DFT results

formula & space group & functional & result \\
\hline
tetragonal Pd$_{12}$In$_3$Ga & P4/mmm & r2SCAN & electrons per atom (filled shells, Ga 4s) 1.2; band centre from the Fermi level (filled shells, Ga 4s) -6.46 eV; electrons per atom (filled shells, Ga 4p) 1.9; band centre from the Fermi level (filled shells, Ga 4p) -3.84 eV \\
monoclinic LaEr$_3$S$_6$ & P2$_1$/m & r2SCAN & electrons per atom (filled shells, La 5d) 1.7; electrons per atom (filled shells, La 4f) 0.2; band centre from the valence band top (filled shells, La 4f) -1.70 eV; electrons per atom (filled shells, Er 5d) 1.8; electrons per atom (filled shells, S 3p) 4.7; band centre from the valence band top (filled shells, S 3p) -2.20 eV \\
FeNi6As & P4/mmm & r2SCAN & electrons per atom (filled shells, As 4p) 3.8; band centre from the Fermi level (filled shells, As 4p) -5.71 eV \\
rhombohedral Cd$_2$FePuO$_6$ & R$\bar{3}$ & r²SCAN+U & electrons per atom (filled shells, Cd 4d) 9.9; band centre from the valence band top (filled shells, Cd 4d) -7.13 eV; electrons per atom (filled shells, Fe 3d) 5.6; band centre from the valence band top (filled shells, Fe 3d) -5.97 eV; electrons per atom (filled shells, Pu 6d) 1.7; band centre from the valence band top (filled shells, Pu 6d) -3.71 eV \\
GdCu2InO4 & P-3m1 & r2SCAN & electrons per atom (filled shells, In 5s) 0.6; band centre from the valence band top (filled shells, In 5s) -6.23 eV; electrons per atom (filled shells, In 5p) 0.8; band centre from the valence band top (filled shells, In 5p) -4.35 eV; electrons per atom (filled shells, O 2p) 5.0; band centre from the valence band top (filled shells, O 2p) -3.93 eV \\
Ag14InGa & Amm2 & r2SCAN & electrons per atom (filled shells, Ag 4d) 9.9; band centre from the Fermi level (filled shells, Ag 4d) -4.84 eV; electrons per atom (filled shells, In 5s) 1.3; band centre from the Fermi level (filled shells, In 5s) -6.06 eV; electrons per atom (filled shells, In 5p) 2.6; band centre from the Fermi level (filled shells, In 5p) -3.62 eV \\
C8H9IO2 & Cmc21 & r²SCAN+rVV10 & electrons per atom (filled shells, C 2p) 2.7; band centre from the valence band top (filled shells, C 2p) -5.11 eV; electrons per atom (filled shells, H 1s) 0.6; band centre from the valence band top (filled shells, H 1s) -5.40 eV; electrons per atom (filled shells, O 2p) 4.1; band centre from the valence band top (filled shells, O 2p) -4.73 eV \\
rhombohedral Tl$_2$Zr(BO$_3$)$_2$ & R$\bar{3}$m & r²SCAN+rVV10 & electrons per atom (filled shells, Tl 6s) 1.8; band centre from the valence band top (filled shells, Tl 6s) -2.75 eV; electrons per atom (filled shells, Tl 6p) 0.6; band centre from the valence band top (filled shells, Tl 6p) -3.09 eV; electrons per atom (filled shells, Zr 4d) 1.8; band centre from the valence band top (filled shells, Zr 4d) -4.09 eV \\
orthorhombic FeRhPt$_{14}$ & Amm2 & r2SCAN & electrons per atom (filled shells, Fe 3d) 6.4; band centre from the Fermi level (filled shells, Fe 3d) -3.99 eV; electrons per atom (filled shells, Rh 4d) 8.2; band centre from the Fermi level (filled shells, Rh 4d) -2.82 eV; electrons per atom (filled shells, Pt 5d) 8.9; band centre from the Fermi level (filled shells, Pt 5d) -3.45 eV \\
monoclinic La$_2$Co$_2$Ga$_2$N & C2/m & r2SCAN & electrons per atom (filled shells, La 5d) 2.0; band centre from the Fermi level (filled shells, La 5d) -2.46 eV; electrons per atom (filled shells, La 4f) 0.2; band centre from the Fermi level (filled shells, La 4f) -1.86 eV; electrons per atom (filled shells, Co 3d) 7.7; band centre from the Fermi level (filled shells, Co 3d) -2.17 eV \\
orthorhombic LiTl$_2$SnI$_5$ & Cmc2$_1$ & r²SCAN+rVV10 & electrons per atom (filled shells, Tl 6s) 2.0; band centre from the valence band top (filled shells, Tl 6s) -4.29 eV; electrons per atom (filled shells, Tl 6p) 0.9; electrons per atom (filled shells, Sn 5s) 2.0; band centre from the valence band top (filled shells, Sn 5s) -5.39 eV; electrons per atom (filled shells, Sn 5p) 1.7 \\
monoclinic Y$_4$ScSe$_7$ & Cm & r²SCAN+rVV10 & electrons per atom (filled shells, Y 4d) 1.8; electrons per atom (filled shells, Sc 3d) 1.7; electrons per atom (filled shells, Se 4p) 4.7; band centre from the Fermi level (filled shells, Se 4p) -4.16 eV \\
tetragonal NaTlCd$_2$O$_4$ & I4/mmm & r2SCAN & electrons per atom (filled shells, O 2p) 5.2; band centre from the valence band top (filled shells, O 2p) -2.12 eV \\
YRhPdSi2 & I-4m2 & r2SCAN & electrons per atom (filled shells, Si 3p) 2.9; band centre from the Fermi level (filled shells, Si 3p) -3.96 eV \\
tetragonal PbAcO$_2$Cl & I4mm & r²SCAN+rVV10 & electrons per atom (filled shells, Ac 5f) 0.5; band centre from the valence band top (filled shells, Ac 5f) -2.19 eV; electrons per atom (filled shells, O 2p) 4.8; band centre from the valence band top (filled shells, O 2p) -1.57 eV; electrons per atom (filled shells, Cl 3p) 5.4; band centre from the valence band top (filled shells, Cl 3p) -2.69 eV \\
rhombohedral Rb$_4$VF$_6$ & R$\bar{3}$c & r²SCAN+U & electrons per atom (filled shells, Rb 4p) 6.0; band centre from the valence band top (filled shells, Rb 4p) -11.87 eV; electrons per atom (filled shells, V 3d) 3.4; band centre from the valence band top (filled shells, V 3d) -0.76 eV; electrons per atom (filled shells, F 2p) 5.7; band centre from the valence band top (filled shells, F 2p) -5.41 eV \\
hexagonal Lu$_3$Co$_{11}$B$_4$ & P6/mmm & r2SCAN & electrons per atom (filled shells, Lu 5d) 2.3; band centre from the Fermi level (filled shells, Lu 5d) -3.02 eV; electrons per atom (filled shells, Lu 4f) 14; band centre from the Fermi level (filled shells, Lu 4f) -4.38 eV; electrons per atom (filled shells, Co 3d) 7.8; band centre from the Fermi level (filled shells, Co 3d) -2.54 eV \\
monoclinic Ni$_4$GaAl & C2/m & r2SCAN & electrons per atom (filled shells, Ni 3d) 8.9; band centre from the Fermi level (filled shells, Ni 3d) -1.84 eV; electrons per atom (filled shells, Ga 4s) 1.1; band centre from the Fermi level (filled shells, Ga 4s) -7.74 eV; electrons per atom (filled shells, Ga 4p) 2.5; band centre from the Fermi level (filled shells, Ga 4p) -4.47 eV \\
tetragonal Li$_6$Te$_2$S & I4/mmm & r2SCAN & electrons per atom (filled shells, Te 5s) 1.7; band centre from the valence band top (filled shells, Te 5s) -9.86 eV; electrons per atom (filled shells, Te 5p) 5.4; band centre from the valence band top (filled shells, Te 5p) -1.38 eV; electrons per atom (filled shells, S 3p) 5.4; band centre from the valence band top (filled shells, S 3p) -1.93 eV \\
monoclinic (NH$_4$)$_2$MoCl$_6$ & C2/m & r²SCAN+U+rVV10 & electrons per atom (filled shells, Cl 3p) 5.5; band centre from the valence band top (filled shells, Cl 3p) -1.89 eV \\
tetragonal Pd$_{15}$AgSn$_4$ & P4/mmm & r2SCAN & electrons per atom (filled shells, Pd 4d) 9.4; band centre from the Fermi level (filled shells, Pd 4d) -2.61 eV; electrons per atom (filled shells, Ag 4d) 9.8; band centre from the Fermi level (filled shells, Ag 4d) -4.25 eV; electrons per atom (filled shells, Sn 5s) 1.4; band centre from the Fermi level (filled shells, Sn 5s) -7.66 eV \\
tetragonal La$_2$MgPt$_3$Si$_4$ & P$\bar{4}$m2 & r2SCAN & electrons per atom (filled shells, La 5d) 2.3; band centre from the Fermi level (filled shells, La 5d) -2.76 eV; electrons per atom (filled shells, La 4f) 0.2; band centre from the Fermi level (filled shells, La 4f) -1.97 eV; electrons per atom (filled shells, Pt 5d) 8.9; band centre from the Fermi level (filled shells, Pt 5d) -4.14 eV \\
monoclinic Hf$_4$AuSb & C2/m & r2SCAN & electrons per atom (filled shells, Sb 5p) 3.6; band centre from the Fermi level (filled shells, Sb 5p) -3.93 eV \\
triclinic C$_9$H$_{12}$Cu$_2$N$_8$O$_3$ & P$\bar{1}$ & r²SCAN+rVV10 & electrons per atom (filled shells, N 2p) 3.7; band centre from the valence band top (filled shells, N 2p) -4.40 eV; electrons per atom (filled shells, H 1s) 0.6; band centre from the valence band top (filled shells, H 1s) -5.70 eV \\
monoclinic Ca$_2$Ir$_2$In & C2/c & r2SCAN & electrons per atom (filled shells, Ir 5d) 8.4; band centre from the Fermi level (filled shells, Ir 5d) -2.07 eV; electrons per atom (filled shells, In 5s) 1.4; band centre from the Fermi level (filled shells, In 5s) -5.73 eV; electrons per atom (filled shells, In 5p) 2.4; band centre from the Fermi level (filled shells, In 5p) -2.55 eV \\
monoclinic Hf$_2$Rh$_2$BiAs & Pm & r2SCAN & electrons per atom (filled shells, Hf 5d) 2.9; band centre from the valence band top (filled shells, Hf 5d) -2.58 eV; electrons per atom (filled shells, Rh 4d) 8.4; band centre from the valence band top (filled shells, Rh 4d) -3.02 eV; electrons per atom (filled shells, Bi 6s) 1.6; band centre from the valence band top (filled shells, Bi 6s) -11.82 eV \\
cubic Cs$_2$NaRhCl$_6$ & Fm$\bar{3}$m & r²SCAN+rVV10 & electrons per atom (filled shells, Cs 5p) 6.0; band centre from the valence band top (filled shells, Cs 5p) -6.48 eV; electrons per atom (filled shells, Rh 4d) 7.6; band centre from the valence band top (filled shells, Rh 4d) -1.95 eV; electrons per atom (filled shells, Cl 3p) 5.6; band centre from the valence band top (filled shells, Cl 3p) -2.22 eV \\
orthorhombic Mg$_5$AgGa$_2$ & Pbam & r2SCAN & electrons per atom (filled shells, Ag 4d) 9.9; band centre from the Fermi level (filled shells, Ag 4d) -5.57 eV; electrons per atom (filled shells, Ga 4s) 1.7; band centre from the Fermi level (filled shells, Ga 4s) -6.09 eV; electrons per atom (filled shells, Ga 4p) 3.4; band centre from the Fermi level (filled shells, Ga 4p) -2.57 eV \\
triclinic YbVO$_3$ & P$\bar{1}$ & r²SCAN+U & electrons per atom (filled shells, O 2p) 4.9; band centre from the Fermi level (filled shells, O 2p) -4.67 eV \\
tetragonal Li$_2$CmMo$_4$PoO$_{16}$ & P$\bar{4}$ & r2SCAN & electrons per atom (filled shells, Po 6p) 1.6; band centre from the valence band top (filled shells, Po 6p) -7.22 eV; electrons per atom (filled shells, O 2p) 4.8; band centre from the valence band top (filled shells, O 2p) -5.10 eV \\
orthorhombic Ca$_3$Te$_2$Se & Immm & r²SCAN+rVV10 & electrons per atom (filled shells, Te 5s) 1.8; band centre from the valence band top (filled shells, Te 5s) -10.13 eV; electrons per atom (filled shells, Te 5p) 5.4; band centre from the valence band top (filled shells, Te 5p) -1.67 eV; electrons per atom (filled shells, Se 4p) 5.4; band centre from the valence band top (filled shells, Se 4p) -2.03 eV \\
monoclinic La$_2$CuPN & P2$_1$/m & r2SCAN & electrons per atom (filled shells, P 3p) 4.0; band centre from the Fermi level (filled shells, P 3p) -3.08 eV; electrons per atom (filled shells, N 2p) 4.0; band centre from the Fermi level (filled shells, N 2p) -3.36 eV \\